First-principles data

Al2BiYO6 (#11); r²SCAN; density 7.07 g cm⁻³; decomposition energy (negative if stable) 54 meV atom⁻¹; cohesive energy Ec 5.99 eV/atom
AlAuPt2 (#127); r²SCAN; density 16.67 g cm⁻³; decomposition energy (negative if stable) 101 meV atom⁻¹; cohesive energy Ec 5.17 eV/atom; density of states at the Fermi energy 0.14 per eV per atom
NiAs-type scandium monotelluride (#194); r2SCAN+rVV10; density 5.66 g cm⁻³; decomposition energy (negative if stable) -16 meV atom⁻¹; cohesive energy Ec 4.72 eV/atom; density of states at the Fermi energy 0.68 per eV per atom; vs lab value: density = 5.65 g/cm³ (hexagonal, 298 K)
V16BeAg8Ca3O48 (#1); GGA-PBEsol; density 4.11 g cm⁻³; decomposition energy (negative if stable) 25 meV atom⁻¹
HfNiO3 (#148); r2SCAN+U; density 8.37 g cm⁻³; decomposition energy (negative if stable) 112 meV atom⁻¹
Ta36SnSi17C18 (P-6m2); GGA-PBEsol; density 12.41 g cm⁻³; decomposition energy (negative if stable) 71 meV atom⁻¹; density of states at the Fermi energy 0.32 per eV per atom
TaCu16Gd7O32 (#1); r2SCAN+U; density 7.41 g cm⁻³; decomposition energy (negative if stable) 62 meV atom⁻¹
Bi2Ba2O5 (#58); r2SCAN+U; density 7.84 g cm⁻³; decomposition energy (negative if stable) 25 meV atom⁻¹
TiP-type ZrAs (P63/mmc); r²SCAN; density 6.73 g cm⁻³; decomposition energy (negative if stable) -221 meV atom⁻¹; cohesive energy Ec 5.60 eV/atom; density of states at the Fermi energy 0.34 per eV per atom
Na2BaGeTe4 (I-42m); GGA-PBEsol; density 4.64 g cm⁻³; decomposition energy (negative if stable) 33 meV atom⁻¹
GaPtK (#129); r2SCAN+rVV10; density 6.88 g cm⁻³; cohesive energy Ec 3.80 eV/atom; density of states at the Fermi energy 0.345 per eV per atom
SnMnSb2 (#122); r2SCAN+rVV10; density 5.32 g cm⁻³; decomposition energy (negative if stable) 122 meV atom⁻¹; cohesive energy Ec 3.14 eV/atom
Nb6Zr13C18O2 (#166); r²SCAN; density 6.85 g cm⁻³; decomposition energy (negative if stable) 36 meV atom⁻¹; cohesive energy Ec 7.63 eV/atom; density of states at the Fermi energy 0.23 per eV per atom
Hf8Sc17CsSe28S14 (#12); r2SCAN+rVV10; density 4.65 g cm⁻³; decomposition energy (negative if stable) 36 meV atom⁻¹; cohesive energy Ec 5.47 eV/atom
anti-K2NiF4-type Ca4As2O; r²SCAN; density 3.42 g cm⁻³; decomposition energy (negative if stable) -51 meV atom⁻¹; cohesive energy Ec 4.37 eV/atom
PbMg8Hf7F48 (Fm-3m); r²SCAN; density 4.23 g cm⁻³; decomposition energy (negative if stable) 4 meV atom⁻¹; cohesive energy Ec 5.45 eV/atom
Pd7Nb3Te2 (#71); GGA-PBEsol; density 9.60 g cm⁻³; decomposition energy (negative if stable) 79 meV atom⁻¹; density of states at the Fermi energy 0.54 per eV per atom
Ir2AlO6 (#12); r²SCAN; density 9.31 g cm⁻³; decomposition energy (negative if stable) -7 meV atom⁻¹; cohesive energy Ec 5.45 eV/atom; density of states at the Fermi energy 0.28 per eV per atom
Pd3CoFe6 (#12); r²SCAN; density 9.19 g cm⁻³; cohesive energy Ec 4.56 eV/atom; density of states at the Fermi energy 0.607 per eV per atom
Nb2SiCAs2 (#115); r²SCAN; density 7.15 g cm⁻³; cohesive energy Ec 5.33 eV/atom; density of states at the Fermi energy 0.251 per eV per atom
CdBi12O20 (#197); r²SCAN; density 9.31 g cm⁻³; decomposition energy (negative if stable) 59 meV atom⁻¹; cohesive energy Ec 3.78 eV/atom; density of states at the Fermi energy 0.56 per eV per atom
BaB2O4 (Aea2); r2SCAN+rVV10; density 3.82 g cm⁻³; decomposition energy (negative if stable) 37 meV atom⁻¹; cohesive energy Ec 6.66 eV/atom; vs lab value: BaB2O4 (β, R3c): density = 3.849 g/cm³
GaTi2GeTe2 (P-4m2); r²SCAN; density 6.34 g cm⁻³; cohesive energy Ec 4.03 eV/atom; density of states at the Fermi energy 0.267 per eV per atom
SrLa2Se4 (I-42d); r²SCAN; density 5.87 g cm⁻³; decomposition energy (negative if stable) -6 meV atom⁻¹; cohesive energy Ec 5.19 eV/atom